First-principles data

DFT-PBEsol run on H-saturated Si(100)-2×1 (two H per dimer, one on each Si), band of the antisymmetric Hf-Cl stretch of Cl bonded to Hf (2 modes per cell) at the reacting site after the step Si-H* + HfCl4 → Si-HfCl3* + HCl, computational cell 1.2 nm² in area (remark: the product may have lower forms) finished: intensity-weighted mean harmonic frequency = 393 cm⁻¹